DFT results

ScGaN2 in C2/m, (010) surface, 6.2 Å film by HSE12s (remark: doubtful: the cells may differ in a second way, such as a distortion that only some of them made, so their differences needn't come from the stated change) => calculated band gap 1.86 eV
Sc5GeTe4 in No. 87, (100) face, 9.1 Å film by DFT-LDA => calculated band gap 0.00 eV
Ta8Nb5 in No. 2 by vdW-DF2 => density of states within about 0.4 eV of the Fermi level 1.329 states/eV per atom
In3Ga3As2Sb4 in P3m1, neutral As-on-Ga antisite (site 1 of 3), 36-atom cell by r2SCAN+D4 (remark: doubtful) => net spin moment of the cell 0.216 μB, largest spin moment on one atom 0.028 μB
Zr2Ti3VC6 in No. 123, Hf_Zr defect, 1 in 8 by vdW-DF2 (remark: doubtful: it includes the strain energy of another functional's geometry) => substitution energy -0.23 eV
Sr3Mg2Au4Ga2 in P-3m1 by HSE06 hybrid DFT => density of states within about 0.4 eV of the Fermi level 0.430 states/eV per atom
ordered CaMg5Al1.5Ga0.5 in No. 5 by BEEF-vdW (remark: doubtful: it includes the strain energy of another functional's geometry) => energy of formation -0.07 eV per atom
YAgS2 in No. 113, (001) face, 4.1 Å film by MS1 => ionization potential 6.05 eV
MgGa2Te4 in No. 166 by r2SCAN+D3(BJ) => volume 30.7 Å³ per atom
Cd3Hg2S2Te3 in Cm, (010) surface, 4.4 Å film by r2SCAN meta-GGA => electron affinity 3.67 eV
NiCu2Sn4 in No. 166, (10-11) face, 10.8 Å film by DFT-LDA => calculated band gap 0.00 eV
InGa5P2As4 in No. 8, In_Ga^{0} defect (site 2 of 5), 36-atom cell by DFT (PBEsol) => calculated widest gap near the Fermi level 0.494 eV, calculated gap between filled and empty levels 0.494 eV